First-principles data

Mo2As2P (space group Imm2)
functional: PBEsol
enthalpy of formation: -0.33 eV/atom

Ru2CuAl3 (space group P4/nmm), (100) surface, 10.6 Å film
functional: v2-sregTM
remark: doubtful
density of states within about 0.2 eV of the Fermi energy: 0.408 states/eV per atom

trigonal SrMgCu2Zn2 (space group P-3m1), (11-20) face, slab thickness = 6.4 Å
functional: PBEsol
surface energy: 1.04 J m⁻²

LiLa2FeO6 (space group R-3), Ru substituting for Fe, 1 in 4
functional: r2SCANh
remark: not the ground state
calculated widest band gap in the vicinity of the Fermi level: 2.007 eV
calculated gap between the highest occupied and lowest unoccupied levels: 2.007 eV
net spin magnetic moment per cell: 12 μ_B
maximum local spin moment: 2.622 μ_B

orthorhombic Na2Pd3O4 (space group Immm), neutral O monovacancy (V(O)), periodic cell with 36 atoms
functional: r2SCAN
avg. 1NN radial relaxation around the defect (+ outward, − inward): -0.145 angstrom
maximum atomic displacement in the host lattice: 0.184 angstrom

Au6Ag5Sn (space group C2/m), (010) surface, 4.4 Å film
functional: PBEsol
work function Φ: 4.66 eV

trigonal Ta3W2Mo (space group P3m1), (11-20) face, slab thickness = 4.6 Å
functional: PBEsol
density of states within about 0.2 eV of the Fermi energy: 1.244 states/eV per atom

Pt6Ni5Si (space group Cmmm), (010) surface, 5.8 Å film
functional: PET-OMat-S (machine-learned potential)
surface energy: 2.08 J m⁻²